Calculated properties

Q: What does WC give for NiPd₂CoFe₂Mn₂ [Fmmm]?
A: The net magnetic moment is 1.9 μB per atom.

Q: What does r2SCAN+D3(BJ) give for neutral Vac_N (next to 2 Mo and 4 Nb) in MoNbN₂ [Pmma] (32-atom simulation cell, with respect to the elemental phases) (remark: doubtful: it includes the strain energy of another functional's geometry)?
A: The formation energy is 3.0 eV.

Q: What does DFT (PBEsol) give for SrLaIr2Ga2 [P-3m1]?
A: The lowest optical phonon at the zone centre (negative if imaginary) is 56.89 cm⁻¹.

Task: estimate the hybrid DFT (HSE06) result for a neutral O vacancy (next to 4 Cd and 2 Zn) in Mg2CdZnO4 [P4/mmm] (32-atom cell, from the pure elements) (remark: doubtful: it includes the strain energy of another functional's geometry).
Answer: formation energy 2.9 eV

Q: What does DFT (PBEsol) give for Fe_Pd (site 2 of 2) in Pd₃Na₂O₄ [Immm] (1-in-12 replacement)?
A: The lattice constant a is 3.040 Å, the lattice constant b is 5.430 Å, the lattice constant c is 13.19 Å, the mean distance from the doped site to its 4 nearest neighbours is 1.987 Å and the change in volume per atom is -0.296 %.

Task: estimate the optPBE-vdW result for Nb_Mg in rock-salt MgSe [Fm3̄m] (1-in-16 replacement).
Answer: net spin moment of the cell 2.998 μB and largest spin moment on one atom 1.958 μB

Q: What does optB88-vdW give for Pb substituting for W in 2H-WTe2 [P63/mmc] (1 in 8) (remark: doubtful)?
A: The net spin moment of the cell is 0.384 μB and the largest spin moment on one atom is 0.103 μB.

Task: estimate the r2SCAN+SOC result for Cu_Zr (6-fold site) in hexagonal ZrO (1-in-18 replacement).
Answer: density of states within about 0.4 eV of the Fermi level 0.232 states/eV per atom

Task: estimate the DFT (r2SCAN) result for a sheet of Sb₂CrS₆ [C2/m] (thickness of 2 layers).
Answer: net magnetic moment 0.3 μB per atom

Task: estimate the DD-r2SCANH result for Hf_La (19-fold site) in Ti₂La₂SiO₉ [C2/m] (1-in-4 replacement) (remark: doubtful).
Answer: net spin moment of the cell 0.001 μB and largest spin moment on one atom 0.379 μB

Q: What does DFT-LDA give for Ga₃Sr₂ [Cmcm]?
A: The density of states within about 0.2 eV of the Fermi level is 0.548 states/eV per atom.

Q: What does r2SCAN+D3(BJ) give for In₂Lu₆S₇O₅ [P1] (remark: doubtful: it includes the strain energy of another functional's geometry)?
A: The formation energy is -2.4 eV per atom.

Task: estimate the DFT (PBEsol) result for the (110) surface of Mg3Gd2Ni2 [Cmmm] (11.4 Å film).
Answer: density of states within about 0.2 eV of the Fermi level 0.753 states/eV per atom, spin polarisation near the Fermi level -2.38 % and largest spin moment on one atom 7.013 μB

Q: What does r2SCAN+rVV10 give for CoPSe(100) surface [Pca2₁] (11.0 Å thick film)?
A: The ionization potential is 5.3 eV.

Task: estimate the DFT (PBEsol) result for AuAg₃GeSb₃ [P4/mmm].
Answer: density of states within about 0.4 eV of the Fermi level 0.479 states/eV per atom

Q: What does DFT (r2SCAN) give for GaV₄Si [P4/mmm]?
A: The volume is 13 Å³ per atom.